When holes in 21R-SiC is calculated with HSE06 + SOC, the 600 K Seebeck coefficient when doped to 1e+18 carriers per cubic centimeter is 690 μV/K and the 600 K Seebeck coefficient when doped to 1e+19 carriers per cubic centimeter is 492 μV/K.
We ran r2SCAN on orthorhombic Ag2BiF6 in Pmn21, #31 and found that its net spin moment with SOC is 0.98 μB per formula unit.
We ran r2SCAN on orthorhombic CoRh2Pt5 in Fmmm, #69 and found that its EFG asymmetry parameter η at the Rh site is 0.98.
When orthorhombic In4S3 in Pnnm, #58 is calculated with r2SCAN+rVV10 and r2SCAN, the electron polaron effective mass is 0.22 mₑ.
We ran r2SCAN+rVV10 with HSE06 band edges on a TiSi(110) (Pnma)/K3Bi(10-11) (P63/mmc) Schottky contact (remark: this method failed a lab check: a barrier's change between two metals on one substrate) and found that its hole barrier height is 0.49 eV.
When holes in 3R-CaSi2 in R-3m, #166 is calculated with HSE06 + SOC, the 900 K Seebeck coefficient when doped to 1e+18 carriers per cubic centimeter is -55 μV/K, the 900 K Seebeck coefficient when doped to 1e+19 carriers per cubic centimeter is -55 μV/K, the 900 K Seebeck coefficient when doped to 1e+20 carriers per cubic centimeter is -50 μV/K and the 900 K Seebeck coefficient when doped to 1e+21 carriers per cubic centimeter is 16 μV/K.
When Sn on Hf's site in HfO2 in Pca21 (in the growth that favours it most) is calculated with r2SCAN with HSE06 band edges (remark: further charges may be stable), the defect formation enthalpy with the Fermi energy at midgap is 0.53 eV.
When tetragonal LaPt2CuZn in I-4m2, #119 is calculated with r2SCAN, the principal component of the electric field gradient at the platinum site is -23.6 ×10²¹ V/m² and the EFG asymmetry parameter η at the Pt site is 0.14.
We ran r2SCAN on GdNi2Hg in Pmma and found that its absolute value of the nuclear quadrupole coupling constant of mercury is 156 MHz and its highest-frequency Hg NQR line is 87.9 MHz.
We ran r2SCAN + SOC on TiFeCo2 in P4/mmm and found that its magnetocrystalline anisotropy energy per unit volume is -0.69 MJ/m³ and its magnetocrystalline energy is -0.071 meV per magnetic atom.
We ran r2SCAN + SOC on electrons in YNb3S6 in P63/mcm (remark: The undoped crystal's own electrons and holes change the coefficient by 10 μV/K or more up to 10¹⁸ per cm³ at 600 K and up to 10¹⁹ at 900 K, and the second set's often at heavier doping and lower temperature too. Those values hang on the gap, and on giving electrons and holes the same relaxation time. r2SCAN usually makes a gap too narrow. HSE06 gives these bands a gap of 0.85 eV) and found that its 900 K Seebeck coefficient when doped to 1e+18 carriers per cubic centimeter is -86 μV/K and its 900 K Seebeck coefficient when doped to 1e+21 carriers per cubic centimeter is -96 μV/K.
We ran r2SCAN + SOC on tetragonal MgCoSn4 in P4/mmm, #123 and found that its magnetocrystalline anisotropy energy per unit volume is -0.21 MJ/m³ and its magnetocrystalline energy is -0.18 meV per magnetic atom.
We ran r2SCAN with HSE06 band edges on GaSb(110) contacted by PdTe2 (remark: this method failed its lab check) and found that its electron barrier height is 0.26 eV and its hole barrier height is 0.28 eV.
We ran r2SCAN+rVV10 with HSE06 band edges on a HfN(100) (Fm-3m)/Bi4Si3O12(100) (I-43d) Schottky contact (remark: this method failed a lab check: a barrier's change between two metals on one substrate) and found that its electron barrier height is 1.77 eV.
We ran r2SCAN on orthorhombic LaAuOTe in Cmme, #67 and found that its phonon contribution to the Helmholtz free energy (T = 200 K) is -4 meV per atom.
When the 197Au Mössbauer spectrum of monoclinic Pd8Au2Te in C2/m, #12 is calculated with r2SCAN, the quadrupole splitting ΔEQ of Au is -0.05 mm/s, the principal component of the electric field gradient at the gold site is -0.47 ×10²¹ V/m² and the EFG asymmetry parameter η at the Au site is 0.47.